DFT results

trigonal Al6SSe5 in P3m1, No. 156, P = 0.5 GPa by HSE06+D3 → change in volume -2.321 %
monoclinic Al2As2GaInP2 in Cm, No. 8 by r2SCAN meta-GGA → density 4.090 g/cm³, mean distance to the nearest neighbour 2.418 Å, lattice constant a 14.91 Å, lattice constant b 3.992 Å, lattice constant c 6.932 Å, β of the conventional cell 117.6 °
La2Ni4CoSi3 in P-4m2 by r2SCAN meta-GGA → density of states within about 0.2 eV of the Fermi level 0.730 states/eV per atom, spin polarisation near the Fermi level -15.27 %, largest spin moment on one atom 1.942 μB
trigonal HgSb2 in P-3m1, No. 164 by r2SCAN meta-GGA → density of states within about 0.2 eV of the Fermi level 0.310 states/eV per atom, mean Fermi velocity 8.288 10⁵ m/s
hexagonal Co3Cr in P63/mmc, No. 194 by r2SCAN meta-GGA → volume 10.1 Å³/atom
La12Sn3Al in P4/mmm by HSE06 hybrid DFT → density of states within about 0.4 eV of the Fermi level 0.997 states/eV per atom, shear modulus (Hill average) 24.56 GPa, Young's modulus (Hill average) 61.77 GPa, elastic constant C11 66.29 GPa, elastic constant C12 30.71 GPa, elastic constant C13 30.26 GPa
triclinic Br2CuFeI2 in P1, No. 1, +2% (001) biaxial strain, out-of-plane dimension fixed by HSE06 hybrid DFT (remark: doubtful) → hole mass (harmonic mean over directions) 2.499 m_e
rhombohedral AuCNO in R-3, No. 148 by rev-vdW-DF2 → mean electron mass 1.19 m_e